Calculated properties

* Hf2PtGe in P2_1/m, under biaxial strain of +0.5% in the (001) plane: HSE volume 19.1 Å³/atom